Calculated properties

Formula, Space group, Case, Method, Remark, Result
the reaction HCl* + O* → OH* + Cl* on Si/Ti-terminated C54-TiSi2(131) (axes a < b < c), -, -, rev-vdW-DF2, a reactant or product has no intact minimum, "stretched Cl-H bond length in the TS geometry (bond breaking) 1.48 Å; d_TS(H-O), forming bond 1.29 Å; imaginary frequency of the transition state (magnitude, rigid slab) 363 cm^-1; Q_ads^TS (Bader, net) -1.51 e"
ZnEt2 adsorbed on bare rutile GeO2(110), -, "coverage 0.93 per nm², reacted: split into ZnC2H5 (on O) and C2H5 (on Ge), 1 Zn-C bond opened", rev-vdW-DF2//r²SCAN+rVV10, not checked against measurements; depends on the slab's thickness; other products may be lower, "reaction energy for chemisorption from the gas, with reaction at the surface (negative = exothermic) -2.62 eV"
first transition state in the aqueous oxidation of the Si-Si bond of SiF3-SiH2BH3⁻ (a cluster model of boron-doped silicon) by H2O2, -, "3 further explicit waters, etchant at 1 mol/L, multistep oxidation; at this point: Si-O forms and H transfer", B3LYP-D4/C-PCM, -, Si(central)–Si(leaving) bond length 2.355 Å; magnitude of the imaginary vibrational frequency 460 cm^-1; length of the forming Si–O bond 1.972 Å; attack angle relative to the bond to the leaving group 94 deg
α-cristobalite SiO₂(101) surface with 4.9 single silanol groups/nm², -, "reaction O-SiH3* + H2Se → O-SiH2(SeH)* + H2 (co-reactant's ligand exchange; following O-H* + SiH3(NiPr2) → O-SiH3* + HNiPr2; the grafted Si is bonded to one O of the surface), lateral cell size 1.63 nm²", HSE06-D3(BJ)//r²SCAN+rVV10, not checked against measurements, "energy of adsorption of the unreacted species (exothermic taken as negative) -0.47 eV; final-state energy with the by-product desorbed, referenced to the isolated reactants -0.76 eV; energy of the separated products relative to the separated reactants for the best site identified -0.83 eV; pre-desorption reaction energy E_rxn (vs. separated reactants) -0.87 eV; E_des of the gas-phase product 0.11 eV"
a-In-Zn-O (cation ratio In:Zn = 5:1), -, "O atom (neighbours Zn at 2.11 Å (which has 5 O), Zn at 2.16 Å (4 O), In at 2.17 Å (5 O), In at 2.18 Å (3 O); 2.62 Å from the defect) at an O vacancy (charge 0; the missing O was bonded to 2 In and 1 Zn; nearest metals In at 1.2 Å, In at 2.1 Å, Zn at 2.2 Å, Zn at 3.1 Å and In at 3.4 Å), 1 eV broadening applied, energy calibrant: measured ZnO peak", r²SCAN with half a core hole, not checked against measurements; a learned potential made the glass, O K-edge σ_abs at peak 1 of 5 0.99 Mb; O K-edge XAS peak cross-section (peak 2 of 5) 1.00 Mb; oxygen K-edge X-ray absorption cross section at peak 3 of 5 0.89 Mb; oxygen K-edge X-ray absorption cross section at peak 4 of 5 0.52 Mb; oxygen K-edge X-ray absorption cross section at peak 5 of 5 0.60 Mb
reaction SiH₃CH₃* → CH₃* + SiH₃* on Si-terminated tetragonal MoSi₂(112) precovered with 8.1 Cl per nm², -, lateral cell area: 1.24 nm², r²SCAN+rVV10//rev-vdW-DF2, "the same calculation in rev-vdW-DF2 missed its lab check on clean surfaces' barriers; the surface itself rearranges; the layer has a lower arrangement that the search missed; the layer rearranges into a higher form than its reference, and a lower one may exist; may include a further rebuilding of the surface", reaction barrier measured from the adsorbed reactant 2.67 eV
amorphous 1:2:1 indium-gallium-zinc oxide, -, "O atom (bonded to 2 In, 1 Ga and 1 Zn at 1.91 to 2.20 Å), melt-quench model no. 7, without defects", r2SCAN, such values missed their lab check; a learned potential made the glass, ¹⁷O quadrupolar coupling constant C_Q -2.47 MHz; EFG tensor asymmetry 0.24
α-Al₂O₃, R3̄c, "defect pair of carbon on the aluminum site and an aluminum monovacancy (C_Al–V_Al), lowest-energy structure taken separately for each charge", DD-r²SCAN, the supercell may bias an open shell's anisotropy; not checked against measurements, "lowest eigenvalue of the elastic dipole tensor in charge state -1, with the Fermi level at the VBM (positive for lattice expansion) 3.3 eV; intermediate principal value of the elastic dipole tensor (positive = expansive) for charge state -1, Fermi level at the VBM 8.5 eV; P_1 in the -1 charge state for E_F = E_v (elastic dipole principal values ordered P_1 ≥ P_2 ≥ P_3, positive for dilatation of the crystal) 14.3 eV"
gas-phase reaction RuF₅ + H₂O₂ → Ru(OOH)F₄ + HF, -, -, transition-state theory with Eckart tunneling on r²SCAN-D4//ωB97X-D3(BJ) (ωB97X-V for some structures), "the same calculation in ωB97M-V missed its lab check on rates; overstated, as the saddle lies below the reactants", log10(k_∞/cm³ molecule⁻¹ s⁻¹) at 100 °C -17.7; log10(k_∞/cm³ molecule⁻¹ s⁻¹) at 200 °C -16.8; log10(k_∞/cm³ molecule⁻¹ s⁻¹) at 300 °C -16.1; log10(k_∞/cm³ molecule⁻¹ s⁻¹) at 400 °C -15.6
"BCl₃/c(2×2)-Cl/Cu(100), θ(Cl) = 0.5 ML in fourfold hollow sites", -, "molecular adsorption, coverage 0.99 nm⁻²", r²SCAN+rVV10, not checked against measurements, adsorbate binding energy E_b (more negative = stronger binding) -0.33 eV
MoSSe (S-Mo-Se upward) sliding atop MoSSe (Se-Mo-S upward) from AbA BcB to AbA CaC stacking, -, "under 1 GPa of vertical compressive stress, atomic planes lettered upward, capitals mark anions", r²SCAN+rVV10, this method missed its lab check, shear domain wall width (Frenkel-Kontorova model) 3.38 nm
baddeleyite (ZrO₂), -, "defect pair of yttrium on the zirconium site and hydrogen in an interstitial position (Y_Zr–Hᵢ), charge -1, spin 1/2, about C1 symmetry, nucleus: Zr with 7 O at 2.03 to 2.29 Å, 3.32 Å from the atom with the most spin", DD-PBE0 on HSE06 geometries, "hardly checked against measurements for such a metal; this charge is never the stable one; much of the isotropic part may be the PAW potential's error; the isotropic part is numerically unsure by about 3 MHz; the orbital term is left out, and may be large; the isotropic part lacks core polarization", ⁹¹Zr Fermi contact term A_iso 9.78 MHz
amorphous 2:3:1 indium-gallium-zinc oxide, -, "O atom (bonded to 2 Ga and 2 Zn; to 1 In, 2 Ga and 1 Zn without the defect; 3.68 Å from the defect) at an O vacancy holding one H (charge -1; as H on metal; the missing O was bonded to 2 In, 1 Ga and 1 Zn; nearest metals In at 1.7 Å, Zn at 2.2 Å, Ga at 2.3 Å, In at 3.1 Å and Ga at 3.4 Å)", HSE06 on r²SCAN geometries, "such values missed their lab check; a learned potential made the glass; it may ionize in a larger cell; metals trap two of the electrons, and in HSE06 such forms are almost never as stable as charge +1; the sign means little, as η is near 1", ¹⁷O quadrupolar coupling constant C_Q 2.82 MHz
amorphous InGaZnO4 with 6.9 OH per nm², -, "O atom (in a molecule with no bond to the surface; bonded to C; one of 6 alike) of intact adsorbed Mo(CO)6, coverage 0.86 per nm²", PBEsol ΔSCF on r²SCAN+rVV10 geometries, "not checked against measurements; one small patch, and a learned potential made the glass; the surface is metastable, as it has a lower form", shift in O 1s binding energy from O bonded to C in gaseous hexacarbonylmolybdenum -1.16 eV
amorphous In-Ga oxide (In:Ga = 2:1), -, "O atom (of a hydroxyl; neighbours Ga at 2.02 Å (which has 5 O), In at 2.14 Å (4 O), In at 2.48 Å (6 O); H at 0.977 Å; 0.98 Å from the defect) at interstitial H (charge -1; as a hydroxyl; nearest metals Ga at 2.5 Å, In at 2.5 Å, In at 2.9 Å, In at 2.9 Å and Ga at 2.9 Å)", LAK on r²SCAN geometries, "such values missed their lab check; a learned potential made the glass; metals trap two of the electrons, and in HSE06 such forms are almost never as stable as charge +1; includes a lasting rearrangement of the glass", ¹⁷O quadrupolar coupling constant C_Q -6.30 MHz; EFG tensor asymmetry 0.45
Co/Si-terminated CoSi₂(110) with F in a subsurface interstitial position, -, "energetically most favourable site 2.15–4.3 Å into the slab, at 1.2 F atoms per square nanometre", rev-vdW-DF2, -, Δr_max (host atoms) 0.74 Å; E_strain(host) 2.22 eV
"the aqueous cleavage of the Ge-Ge bond of Ge(OH)2-Ge on an edge of a ten-atom cage cut from germanium and capped with H, as on a (100) face (a cluster model of germanium) by HF2⁻", -, "3 further explicit waters, etchant at 1 mol/L, associative path", ωB97M-V/SMD//B3LYP-D4, this method missed its lab check; ωB97M-V's barriers for Ge and SiGe are far above those from measured etch rates, "maximum Gibbs energy rise from the reactants or any minimum to a later transition state at 25 °C 115.1 kJ/mol; log10 of the Eyring rate constant per bond (s⁻¹) at 25 °C and 1 M etchant -7.4; log10 of the bimolecular Eyring rate constant per bond (L mol⁻¹ s⁻¹, 25 °C, dilute limit) -7.4"
ZrHF₃···GeH₃F product complex formed by gas-phase ligand exchange between ZrF₄ and GeH₄, -, in the singlet electronic state, r²SCAN-D4//ωB97X-D3(BJ), not checked against measurements, ΔH_298 with respect to the isolated reactants 113.7 kJ/mol
gaseous CoH2(CH3)(PF3)3, -, -, ωB97X-D3(BJ), -, electric dipole moment 0.19 D
added Ag atom in a-SiOCN (11% H), -, "ε_F = E_g/2, referenced to the VBM", PBEsol on r²SCAN geometries, not checked against measurements; the glass is a bond-switching model, lowest-energy charge state 1 e
clean Ru(0001), -, "C atom (in C2H6N; bonded to 3 H and N; C-N 1.44 Å) of the adsorbed product of the step Ta(NMe2)5 → Ta(NMe2)4* + NMe2*, at a coverage of 0.99/nm²", r²SCAN ΔSCF on r²SCAN+rVV10 geometries, not checked against measurements; the product may have lower forms, C 1s XPS chemical shift vs. C bonded to 3 H and N in gas-phase Ta[N(CH3)2]5 (adsorbate-free surface work function added) -0.10 eV
4H-SiC, P63mc, "Mg on Si's site next to O on C's site, in its lowest form at each charge", DD-r²SCAN, not checked against measurements, "lowest eigenvalue of the elastic dipole tensor in charge state 0 (positive for lattice expansion) 3.7 eV; P_2 (q = 0), elastic dipole tensor eigenvalue with P_1 ≤ P_2 ≤ P_3 (positive for expansion) 6.6 eV; maximum eigenvalue of the elastic dipole tensor P_ij for q = 0 (positive = expansive) 7.7 eV"
CH₃ adsorbed on the mixed aluminum/cobalt-terminated (110) face of CoAl already carrying 14.3 aluminum adatoms per square nanometer, -, lateral cell area: 0.91 nm², rev-vdW-DF2, this method missed its lab check on clean surfaces, adsorption energy ΔE_ads (exothermic negative) -2.70 eV; shift in adsorption energy vs. the clean surface (positive if weaker) -0.40 eV
the gas-phase protolysis W((CH3)3CN)2(N(CH3)2)2 + N2H4 → W((CH3)3CN)2(N(CH3)2)(NH2NH) + HN(CH3)2, -, -, ωB97X-D3(BJ), -, interatomic distance R(W-N) of the newly created bond in the first product 1.97 Å; Mayer bond index for the W-N bond formed in the first product 1.19; charge on W in the first product from Hirshfeld population analysis 0.64 e; r_H–N (new bond in product 2) 1.01 Å; Mayer bond index for the H-N bond formed in the second product 0.98
rhombohedral Bi₂Se₃, R3̄m, "tin on the selenium site (Sn_Se), substituting at Wyckoff site 6c with 3 Bi around it at a mean 2.85 Å, best-case growth environment for doping, Sn at -0.23 eV and Se at -0.73 eV versus their elemental reservoirs", r²SCAN+rVV10 with HSE06 band edges, a lower state may be missing; not checked against measurements, defect formation energy at the valence band maximum (q = +1) 1.04 eV
the gas-phase ligand exchange SiHCl2CH2CH3 + Zn(C2H5)2 → SiHCl(CH2CH3)2 + Zn(C2H5)Cl, -, -, CCSD(T)//ωB97X-D3(BJ), not checked against measurements, enthalpy change from reactants to products at 298 K -71.2 kJ/mol
HfZrO₄, Pc, "defect pair of lanthanum on the zirconium site and an oxygen monovacancy (La_Zr–V_O), O site, CN = 1 Hf + 2 Zr, ⟨d⟩ = 2.11 Å, M = 1 μB (q = +2) and 0 μB (q = +1)", HISS, the host itself traps this carrier about as well; this method missed its lab check, double donor level (+/2+) above E_v 0.86 eV; double donor level (+/2+) below E_c 5.64 eV
the aqueous oxidation of the Ge-Ge bond of GeH(GeH3)(OH)-GeH3 (a cluster model of germanium) by H2O2, -, "3 further explicit waters, etchant at 1 mol/L, an alternative to the lowest path found, one-step oxidation", r²SCAN-D4/SMD//B3LYP-D4, this method missed its lab check; ωB97M-V's barriers for Ge and SiGe are far above those from measured etch rates, maximum Gibbs energy rise from the reactants or any minimum to a later transition state at 25 °C 109.0 kJ/mol
RuAl(110) at a terrace Cl density of 1.0 per nm², -, "etch step *RuCl + *Cl → RuCl2(g) (the Ru is an adatom, and takes Cl from the terrace), A = 1.00 nm² per surface cell", transition-state theory on RPBE//r²SCAN+rVV10, not checked against measurements; a higher saddle may lie on the way; a lower path may exist; its electronic state is in doubt; r2SCAN+rVV10's magnetism here may be an artefact; the products lie above the transition state, "log10 of the rate constant of the barrier-crossing step at 25 °C, with k in s⁻¹ -2.5; log10 of the rate constant of the barrier-crossing step at 250 °C, with k in s⁻¹ 3.9; log10 of the rate constant of the barrier-crossing step at 600 °C, with k in s⁻¹ 7.3"
wurtzite ZnO, -, "defect pair of lithium on the zinc site and tin on the zinc site (Li_Zn–Sn_Zn), lowest-energy structure taken separately for each charge", DD-r²SCAN, not checked against measurements, "lowest eigenvalue of the elastic dipole tensor in charge state +1, with the Fermi level at the VBM (positive for lattice expansion) 1.8 eV; intermediate principal value of the elastic dipole tensor (positive = expansive) for charge state +1, Fermi level at the VBM 9.2 eV; P_1 in the +1 charge state for E_F = E_v (elastic dipole principal values ordered P_1 ≥ P_2 ≥ P_3, positive for dilatation of the crystal) 9.4 eV"
gaseous SiBr4, -, name: silicon tetrabromide, binary-encounter-Bethe (BEB) theory on Hartree-Fock orbitals with an ωB97M-V threshold, this method missed its lab check, peak total electron-impact ionisation cross-section 17.8 Å²
Ge, Fd3̄m, "Hf on Ge's site at the 90° Shockley partial, Burgers vector 1/6⟨112⟩, line along ⟨110⟩, glide plane (111), core structure: glide set, with the double-period reconstruction, one defect per 16.1 Å of line", HSE06 on r²SCAN geometries, the same calculation in r2SCAN missed its lab check in Si; an electronic state is unsure, binding energy to the dislocation (positive = attractive) at a Fermi level 0.04 eV above the VBM 1.36 eV; binding energy to the dislocation (positive = attractive) at a Fermi level 0.61 eV above the VBM 1.56 eV